First-principles data

| Formula | Space group | Case | Theory | Remark | Result |
|---|---|---|---|---|---|
| SiHCH$_{2}$CHCH$_{2}$* decomposition to CH$_{2}$CHCH$_{2}$* + SiH* on an Si-terminated PtSi(011) slab with axes labelled so that b < a < c | - | - | harmonic transition-state theory on RPBE//rev-vdW-DF2 | the saddle has no imaginary mode on a rigid slab | log10 k$_{f}$(200 °C) in s⁻¹ 8.8; log10 k$_{f}$(300 °C) in s⁻¹ 9.8; log10 k$_{f}$(400 °C) in s⁻¹ 10.5; 300 °C reverse rate constant per site at unit coverages, log10(k/s⁻¹) 11.8 |
| free-standing monolayer 1H-MoS$_{2}$ with a 21.8°, Mo-Mo-bonded 5-7 tilt boundary and one adsorbed Al atom | - | relaxed adsorption geometry | r2SCAN+rVV10 | - | electrons lost by Al according to Bader charge analysis 1.60 e; Al magnetic moment (Hirshfeld) 0.48 Bohr magnetons; total magnetic moment 3 Bohr magnetons; nearest-neighbor Al–S distance 2.33 Å; nearest-neighbor Al–Mo distance 2.75 Å |
| amorphous InGaZnO$_{4}$ | - | O atom (neighbours Ga at 1.86 Å (which has 5 O), Ga at 1.88 Å (4 O), In at 2.31 Å (4 O), In at 2.42 Å (6 O); 3.77 Å from the defect) at an O vacancy (charge 0; the missing O was bonded to 3 In and 1 Zn; nearest metals In at 1.7 Å, Zn at 1.7 Å, In at 2.3 Å, In at 2.6 Å and Ga at 3.6 Å), 1 eV smearing, energy calibration from the experimental ZnO peak position | r2SCAN with half a core hole | not checked against measurements; a learned potential made the glass | O K-edge XANES peak height (absolute cross section, peak 1 of 2) 1.31 Mb; maximum cross-section σ$_{max}$ of O K-edge absorption peak 2 of 2 0.82 Mb |
| Ru(0001), with a quarter layer of O in hcp hollows (2×2) | - | etch step *Ru + *OH + HBr(g) → *Ru-Br + H2O(g) (HBr turning OH into H2O; once the site has reacted with 1 HBr), 1.01 nm² slab cell | rev-vdW-DF2//r2SCAN+rVV10 | not checked against measurements; other bonds change too; the reference surface relaxed to a lower form | overall reaction energy, separated reactants to separated products -1.24 eV |
| a shorted capacitor of wurtzite Al0.67Sc0.33N (0001) between Al(111) electrodes | - | 10 cation planes thick, ordered alloy with zigzag chains of the rarer cation, fcc Al strained to fit the film, abrupt single-domain model, planes counted from the interface that the polarization points away from | r2SCAN+rVV10 | not checked against measurements; an electrode reconstructed | mean Bader charge per cation in cation plane 7 2.23 e; mean Bader charge per cation in cation plane 8 2.23 e; mean Bader charge per cation in cation plane 9 2.23 e; mean Bader charge per cation in cation plane 10 2.06 e |
| gas-phase oxidative addition RhCp + CH3OH → RhH(CH3O)Cp | - | - | transition-state theory with Eckart tunneling on ωB97M-V//ωB97X-D3(BJ) | this method missed its lab check on rates; needs a change of spin, so may be far slower; may be far slower at low pressure | log10 of the ratio of the singlet-path reaction rate to the collision rate at 100 °C in the high-pressure limit -8.0; log10 of the ratio of the singlet-path reaction rate to the collision rate at 200 °C in the high-pressure limit -7.6; log10 of the ratio of the singlet-path reaction rate to the collision rate at 300 °C in the high-pressure limit -7.2; log10 of the ratio of the singlet-path reaction rate to the collision rate at 400 °C in the high-pressure limit -6.9 |
| sodium zinc antimonide | P4/nmm | r2SCAN-relaxed structure | PBEsol + Boltzmann transport with a constant mean free path | the same calculation in r2SCAN missed its lab check; it has a gap, or nearly one, in some functional, so may be no metal; so anisotropic that a polycrystal's value can lie far from the mean | normal Hall coefficient at 295 K (low field along a, negative for n-type conduction) 152 ×10⁻¹⁰ m³/C; initial slope dρ_H/dB of the ordinary Hall resistivity at 295 K for B ∥ c (negative if electron-like) -8.08 ×10⁻¹⁰ m³/C; ordinary R$_{H}$ at 295 K (low-field limit, directional average, negative if electron-like) 98.8 ×10⁻¹⁰ m³/C |
| gas-phase reaction Al(MeCp)Cl2 → AlHCl2 + cyclo[C(CH2)CHCHCHCH] | - | - | transition-state theory on PBE0-D3(BJ) with Lindemann falloff | the same calculation in ωB97M-V missed its lab check on main-group rates; the saddle lies below the separated products; a bond opens before this saddle, over an unknown barrier | log10 of an upper bound on the rate constant in s⁻¹ at 300 °C, in 100 Pa of N$_{2}$ -6.3 |
| B-Ta2O5 | C2/c | Ge on Ta's site | r²SCAN | - | QTAIM charge of the Ge atom with the defect in the +1 charge state 2.58 e; QTAIM charge of the Ge atom with the defect in the 0 charge state 2.61 e; QTAIM charge of the Ge atom with the defect in the -1 charge state 2.58 e; QTAIM charge of the Ge atom with the defect in the -3 charge state 1.58 e |
| amorphous 1:2:1 indium-gallium-zinc oxide | - | O atom (bonded to 1 In and 2 Ga; 2.75 Å from the defect) at an O vacancy holding two H (charge 0; as two H on metals; the missing O was bonded to 1 In, 2 Ga and 1 Zn; nearest metals Ga at 1.8 Å, Ga at 2.1 Å, In at 2.1 Å, Zn at 2.6 Å and Zn at 3.6 Å) | LAK on r2SCAN geometries | such values missed their lab check; a learned potential made the glass | electric quadrupole coupling constant C_Q of the O-17 nucleus 5.74 MHz |
| copper dialuminide | I4/mcm | vacancies created by randomly removing Al atoms, c = 2.9/100 per lattice site, or 4% relative to Al sites only | PBEsol | - | rms displacement u$_{rms}$ of atoms from their lattice sites 0.05 Å; largest principal strain against the perfect crystal at equal volume (in any cell, uncertain by up to 2 points) 1.2 % |
| gaseous W(CO)5(OH2)⁻ | - | doublet, in loosely held pieces, anion of: aquapentacarbonyltungsten | ωB97X-D3(BJ) | - | ZPE 1.703 eV |
| SiMe3(OMe) adsorbed on amorphous SiO2 with 2.1 OSiMe3 and 2.1 OH per nm² | - | molecular adsorption, coverage 0.69 nm⁻² | r2SCAN+rVV10 | one small patch, and a learned potential made the glass | adsorbate net charge from Bader analysis 0.04 e; adsorbate-induced shift of the vacuum level -0.30 eV |
| bare platinum(111) | - | reaction Mo(PhEt)2 → C16H19Mo* + H* (by C-H scission; Mo(PhEt)2 = bis(ethylbenzene)molybdenum), 1.07 nm² supercell, gas pressure 10 Pa | transition-state theory on rev-vdW-DF2//r2SCAN+rVV10 | this method missed its lab check on sticking probabilities; a structure isn't fully relaxed; crowded by its periodic images; its electronic state is in doubt; with estimated vibrations | log10 of the reactive sticking coefficient at 250 °C 0.0 |
| organosilicate glass (SiCOH) with CH2 as a quarter of its bridges (modelled as Si32C16O48H32) | - | reaction Si-C + HF → Si-F + H-C of one molecule with one Si-C bond, at one 1.86 Å bond picked for a low transition state, with the attacked Si bonded to 2 O and 2 C, and the leaving C to 2 H and 2 Si at angles of 105°, 106° and 126° to the bond | transition-state theory on r2SCAN+rVV10 | not checked against measurements; the glass is a bond-switching model; may be several orders of magnitude too high; no tunnelling or back reaction | log10 of the rate constant in s⁻¹ from the pre-reaction complex at 25 °C -13.3; decadic logarithm of the rate in s⁻¹, normalised per bond, with the dissolved molecules in equilibrium with 1 bar of gas at 25 °C -13.7 |
| rhodium | Fm$\bar{3}$m | freestanding 0.76 nm (100) film, 4 monolayers, 300 K, transport along [001] | r²SCAN | not checked against measurements; magnetic here, unlike the bulk, perhaps spuriously; functionals differ widely on its moments | ballistic conductance per unit width 17.4 G₀/nm; ballistic conductance normalised to cross-sectional area 1.77 ×10¹⁵ S/m²; Sharvin conductance per unit area relative to the bulk value 0.746; σ/σ$_{bulk}$ (same constant τ) 0.564; majority-spin fraction of the ballistic conductance 39 % |
| the gas-phase dissociative electron attachment e⁻ + AuCl(C2H4) → Au(C2H4)⁻ (as loosely held pieces) + Cl | - | - | CCSD(T)//ωB97X-D3(BJ) | not checked against measurements | thermochemical onset at 0 K 2.48 eV |
| t-Hf$_{0.5}$Zr$_{0.5}$O$_{2}$ (001) slab in vacuum (P42/nmc, 4 cation layers) | - | indexed on a 3.6 × 3.6 × 5.2 Å cell, Hf and Zr in alternate planes, in-plane lattice relaxed, with areas as cut, bare | r2SCAN+rVV10 | not checked against measurements; the film left that phase as it relaxed, and what it became depends on the search | cation interlayer distance d_1,2, counted from the surface and averaged over the two sides of the slab 2.453 Å; cation interlayer distance d_2,3, counted from the surface and averaged over the two sides of the slab 2.766 Å |
| ZrCl$_{4}$/m-HfO$_{2}$(001) (clean surface) | - | molecular adsorption, coverage 0.95 nm⁻² | HSE06-D3//r2SCAN+rVV10 | not checked against measurements; partly dissociated, with a bond stretched by over 18%; the surface is metastable, as it has a lower form; a bond of the surface opens | electronic adsorption energy ΔE$_{ads}$, exothermic negative -4.71 eV |
| substitutional S on Co sites at the Σ11 (113)[1$\bar{1}$0] STGB in fluorite CoSi$_{2}$ | - | GB solute coverage = 1.07 atoms nm⁻² | RPBE | not checked against measurements | E$_{seg}$ at the most stable site vs. the same site type in bulk CoSi$_{2}$ (negative if bound) -0.82 eV |
| loss of Cl⁻ from AsFCl$_{2}$ on gas-phase electron attachment to leave neutral AsFCl | - | - | PBE0-D3(BJ)//ωB97X-D3(BJ) | not checked against measurements | thermochemical onset at 0 K -0.21 eV |
| cubic indium arsenide | F$\bar{4}$3m | interstitial Cr (Cr$_\text{i}$) | r2SCAN+rVV10 with HSE06 band edges | a lower state may be missing; a further charge may be stable; this method missed its lab check | lowest stable charge state 0.00 e |
| the reaction acac* + N2H4* → Hacac* + NH2NH* on Ni(111) | - | Hacac: acetylacetone (enol), acac: acetylacetonate | optB88-vdW//rev-vdW-DF2 | not checked against measurements | Δ$_{r}$E for separately adsorbed species -0.03 eV |
| lone cobalt adatom on monolayer WSe$_{2}$ | - | - | r2SCAN+rVV10 | - | minimum adatom–Se distance in the ground-state adsorption geometry 2.21 Å; height above the topmost atom of the clean surface at the most stable adsorption site 0.97 Å; QTAIM (Bader) charge at the minimum-energy site 0.34 e; absolute Hirshfeld spin moment of the adatom at its most stable site 1.19 Bohr magnetons |
| wurtzite GaN with Si on 12.5% of the cation sites and compensating vacancies on 4.17% of the cation sites | - | stress-free, one quasi-random Ga40Si6N48 cell | HSE06 | not checked against measurements | piezoelectrically stiffened longitudinal sound velocity along the c axis 8.26 km/s |
| Si(100)-(2×1), with one H on each dimer atom versus methylated amorphous SiO2 (a model of SiOCH), with 2.8 Si-CH3 and 1.4 OH per nm² | - | initial uptake of tricarbonyl(2,3-dimethylbutadiene)ruthenium with no inhibitor, precursor at 10 Pa | transition-state theory on rev-vdW-DF2//r2SCAN+rVV10 (no better than guessing on published processes) | this method missed its lab check on sticking probabilities; first steps on ideal surfaces, not a film's selectivity; one patch of a glass that a learned potential made; the limits are for a further step that takes 1 s or no time; the slab may have a lower form; this approach missed its lab check on selectivity; uptake on SiOCH may be too low | lower limit of log₁₀[r$_{uptake}$(H-terminated Si)/r$_{uptake}$(SiOCH)] at 250 °C -3.1; lower limit of log₁₀[r$_{uptake}$(H-terminated Si)/r$_{uptake}$(SiOCH)] at 350 °C -2.2; log10 uptake rate ratio (H-terminated Si/SiOCH, 250 °C, upper bound) -0.7; log10 uptake rate ratio (H-terminated Si/SiOCH, 350 °C, upper bound) 0.2 |
| amorphous 2:1:2 indium-gallium-zinc oxide | - | Ga atom (bonded to 4 O; 2.49 Å from the defect) at interstitial H (charge -1; as a hydroxyl; nearest metals Zn at 2.4 Å, Ga at 2.5 Å, Ga at 2.6 Å, In at 2.8 Å and Ga at 2.8 Å) | HSE06 on r2SCAN geometries | such values missed their lab check; a learned potential made the glass; the structure isn't a minimum in HSE06; it may ionize in a larger cell; metals trap two of the electrons, and in HSE06 such forms are almost never as stable as charge +1; includes a lasting rearrangement of the glass | ⁷¹Ga quadrupolar coupling constant C_Q -13.2 MHz |
| a-SiC:H with 42 at.% H (modeled as Si$_{40}$C$_{44}$H$_{60}$) | - | reaction Si-Si + HF → Si-F + H-Si of one molecule with one Si-Si bond, one representative reaction site, Si(a)–Si(b) = 2.21 Å, attacked Si(a) bonded to 1 H, 2 C, 1 Si, leaving Si(b) bonded to 3 C, 1 Si, ∠Si(a)–Si(b)–X = 88°, 100°, 115° | PBE0-D3(BJ) on r2SCAN+rVV10 geometries | the glass is a bond-switching model; the attacked bond doesn't fully break | computed band gap E$_{g}$ at Γ for the transition structure 4.28 eV; computed product-state energy gap of the cell at the Gamma point 4.15 eV |
| monoclinic zirconia | - | Li$_\text{i}$ diffusion, path: the lowest for long-range travel within one plane, charge +1 | r²SCAN | a rival form or path lies close; not checked against measurements | activation energy for migration under hydrostatic strain, volume change -1.5% 1.131 eV; activation energy for migration under hydrostatic strain, volume change +1.5% 1.080 eV; activation energy for migration under +2% biaxial strain in the (001) plane 1.040 eV; diffusion barrier under uniaxial [100] loading, strain -1% 1.080 eV; diffusion barrier under uniaxial [100] loading, strain +1% 1.137 eV |
| fluorinated wurtzite ZnO(10-10), with 11.9 F per nm² | - | band of the antisymmetric Zn-F stretch of F bonded to two Zn (mixed with the antisymmetric Zn-O stretch of O bonded to four Zn; the lower in wavenumber of 2 such; 4 modes per cell), 1.3 nm² per periodic cell | rev-vdW-DF2 | - | d$_{avg}$ of the bonds involved in the stretching mode 1.953 Å |
| Al(CH$_{3}$)Br(ads) → AlBr(ads) + CH$_{3}$(ads) on W(110) | - | - | optB88-vdW//rev-vdW-DF2 | the same calculation in rev-vdW-DF2 missed its lab check; a bond is so stretched that an adsorbate may be little more than its pieces; the barrier may be far too high, as the path may not begin at the reactant's lowest pose; no saddle, as the path falls straight to the products | forward barrier on the proposed reaction coordinate, measured from the adsorbed reactant 0.44 eV |
| 4H-silicon carbide | P6$_{3}$mc | Cr replacing Si (Cr$_\text{Si}$), 4H polytype, charge +1, spin 1/2, on the hexagonal site of Si, about C1 symmetry, nucleus: Si with 4 C at 1.87 to 1.91 Å, 3.1 Å from the atom with the most spin, the higher in isotropic coupling's size of 2 such | r2SCAN on HSE06 geometries | - | integrated spin magnetization in the atom's Voronoi volume 0.009 electrons |